First-principles data

DFT (r2SCAN) gives Ba₃Sr₂Ca (Cmmm) a density of states within about 0.2 eV of the Fermi energy of 1.373 states/eV per atom.